DFT results

HSE06, as a correction to r2SCAN predicts that the (010) surface of MoO3 (Ama2) has an IP_HSE06 of 9.47 eV and an E_vac − E_C (HSE06) of 6.73 eV. In the lab, MoO3 (Pnma) shows an ionisation energy of 9.5 eV and an electron affinity of 6.4 eV.